Simulation summary

With r2SCAN+rVV10, we obtain for TlGd2CuSe4 (Cmcm, no. 63) a net moment of 0.00 μB/atom.
Calculations on SrCaAg (C2/m, no. 12) with r2SCAN yield a net moment of 0.00 μB/atom.
With r2SCAN+rVV10, we obtain for chalcopyrite copper gallium telluride a net moment of 0.00 μB/atom.
With r2SCAN, we obtain for ZnIn2GeO6 (R3, no. 146) a net moment of 0.00 μB/atom.
Calculations on holmium(III) telluride (Fddd, no. 70) with r2SCAN+rVV10 (remark: 4f moments left out) yield a net moment of 0.00 μB/atom.
Calculations on Ta6O (C2/m, no. 12) with r2SCAN yield a net moment of 0.00 μB/atom.
With r2SCAN, we obtain for Pt2Te3 (R-3m, no. 166) a net moment of 0.00 μB/atom.
Calculations on ZrNb5C4 (C2/m) with LDA yield a net moment of 0.00 μB/atom.
Calculations on Ho3TlN (Pm-3m) with r2SCAN (remark: 4f moments left out) yield a net moment of 0.00 μB/atom.
Calculations on Au7CdAl2 (I4/mmm) with r2SCAN yield a net moment of 0.00 μB/atom.
With r2SCAN+rVV10, we obtain for In17RhSe27 (P1, no. 1) a net moment of 0.00 μB/atom.
With r2SCAN, we obtain for GdCoSi (Pnma, no. 62) a net moment of 0.00 μB/atom.
With r2SCAN, we obtain for Ti4FeZn (P4/mmm, no. 123) a net moment of 0.00 μB/atom.
With r2SCAN+rVV10, we obtain for cadmium diarsenide (I4122, no. 98) a net moment of 0.00 μB/atom.
With r2SCAN+rVV10, we obtain for Au4Sn (C2/m, no. 12) a net moment of 0.00 μB/atom.
Calculations on Lu3TaO7 (C2221) with HSE06 yield a net moment of 0.00 μB/atom.
Calculations on NH6AsO4 (I-42d) with HSE06 yield a net moment of 0.00 μB/atom.
Calculations on ThTa2O7 (Cmcm) with r2SCAN yield a net moment of 0.00 μB/atom.
Calculations on Ru63Sn (Fmm2) with r2SCAN yield a net moment of 0.00 μB/atom.
Calculations on ScIn31O48 (R3) with r2SCANh yield a net moment of 0.00 μB/atom.
Calculations on Sc2Zr3N4 (C2/m, no. 12) with r2SCAN yield a net moment of 0.00 μB/atom.
With r2SCANh, we obtain for chromium dinitride (P63/mmc, no. 194) a net moment of 0.00 μB/atom.
Calculations on Cu16Al15SbSe16S16 (C2, no. 5) with HSEsol yield a net moment of 0.00 μB/atom.
With r2SCAN, we obtain for ZrGe2O6 (P-31m, no. 162) a net moment of 0.00 μB/atom.
With HSEsol, we obtain for Be7HgSn8Sb16 (I-4, no. 82) a net moment of 0.00 μB/atom.
With HSE06, we obtain for CsGeIO6 (P312) a net moment of 0.00 μB/atom.
With r2SCAN, we obtain for CeCo2GeC (Cmcm, no. 63) (remark: the magnetic order is undecided) a net moment of 0.00 μB/atom.
Calculations on CsTlSe (P4/nmm, no. 129) with r2SCAN+rVV10 yield a net moment of 0.00 μB/atom.
Calculations on indium monoselenide (R3m, no. 160) with HSE06+D3 yield a net moment of 0.00 μB/atom.
Calculations on Sc8VSi7O28 (Cm, no. 8) with r2SCAN0 (remark: the magnetic order is undecided) yield a net moment of 0.02 μB/atom.
Calculations on SrPtTeO6 (P312, no. 149) with r2SCANh yield a net moment of 0.00 μB/atom.
Calculations on BaGe2P2 (P42mc, no. 105) with r2SCAN+rVV10 yield a net moment of 0.00 μB/atom.